DFT results

| Formula | Space group | System | Functional | Remark | Result |
|---|---|---|---|---|---|
| AuNi | P4/nmm, #129 | (101) face, thickness t = 10.4 Å | PBEsol | - | vacuum work function 5.02 eV |
| CuPt2Co | P4/mmm, #123 | (110) face, thickness t = 5.7 Å | PET-OMat-S (machine-learned potential) | - | surface energy γ 2.01 J/m² |
| Au2RbCsS4 | P4/m, #83 | - | LDA | doubtful | reciprocal of the direction-averaged inverse hole effective mass 0.723 m_0 |
| Zr4HfC2N3 | I4mm, #107 | zirconium-site tantalum (site 3 of 4), substitution level 1/20 | r²SCAN | - | DOS within ~0.4 eV of E_F 0.264 states/eV per atom |